Calculated properties

With r²SCAN with semicore states, we obtain for an O atom (bonded to 3 In at 2.12 to 2.18 Å) in amorphous indium zinc oxide with an atomic In:Zn ratio of 5:1 (pristine structure from quench run 1) (remark: such values missed their lab check; a learned potential made the glass) a quadrupole coupling C_Q of ¹⁷O of 5.87 MHz.